{"formula": "HfO₂/Si(001) interface", "case": "O atom (bonded to 3 Hf at 2.04 to 2.12 Å; 2.7 Å from the defect's centre; 5.1 Å into the amorphous HfO2 from the interface) at an O vacancy (charge +2; 4.2 Å into the amorphous HfO2 from the interface) in a stack", "xc": "PBEsol ΔSCF on HSE06 geometries", "remark": "atoms' shifts narrowly missed their lab check; one small model of the interface; includes a wider rearrangement of the stack; atoms move off their sites; the defect has rebonded away from its first site; not converged with the cell's size", "O 1s chemical shift from the average binding energy in the bulk-like region of the amorphous HfO₂ in the absence of the defect [eV]": 0.66, "initial-state component of the O 1s binding-energy shift, referenced to the average peak position inside the pristine a-HfO₂ [eV]": 0.69, "final-state shift ΔE_FS(O 1s) vs. the mean line inside a-HfO₂ without the defect [eV]": -0.03}